Calculated properties

kesterite copper zinc tin selenide in I-4 by DFT (LDA) → lowest optical phonon at the zone centre (negative if imaginary) 61.62 cm⁻¹
Ca2AlGaO5 in Cm by DFT (r2SCAN) → volume 11.8 Å³ per atom
Mg4LaSi3 in P4/mmm by hybrid DFT (HSE06) → formation energy -0.37 eV per atom
YLuPAsO8 in I-4m2 by HISS → theoretical band gap 7.54 eV
Al4 Co6 Mn1 V1 in I4/mmm by DFT (r2SCAN) (remark: doubtful) → volume 11.6 Å³ per atom
CsGaSe₂-mC16, in the CsAlSe₂ lattice by DFT (PBEsol) → lowest optical phonon at the zone centre (negative if imaginary) 28.85 cm⁻¹, mean electronic relative permittivity 4.551, long-wavelength refractive index (mean over directions) 2.133
Cu1 Ga1 Hg2 Te4 in I-42m by DFT (r2SCAN) → formation energy -0.26 eV per atom
Mo4 N6 V1 Zr1 in R3, in the ZrNb₄VN₆ lattice by r²SCAN+SOC → density of states within about 0.4 eV of the Fermi level 0.617 states/eV per atom